First-principles data

r2SCAN meta-GGA gives the NbOI₂-type phase of monolayer NbOI₂ (biaxially strained by +1%, homogeneous polarization reversal with the lattice clamped) (remark: not checked against measurements) a switching barrier of 54.33 meV per 8-atom cell.